First-principles data

Crystal  System  Method  Remark  Quadrupole coupling C_Q of ⁶⁷Zn [MHz]
low-density a-InGaZnO4 (ρ = 5.24 g/cm³)  Zn atom (bonded to 4 O; 3.50 Å from the defect) at interstitial H (charge -1; as H on metal; nearest metals Zn at 1.8 Å, In at 1.9 Å, In at 2.8 Å, Ga at 2.8 Å and In at 3.1 Å)  HSE06 on r²SCAN geometries  such values missed their lab check; a learned potential made the glass; usually not the lowest form at this charge  20.0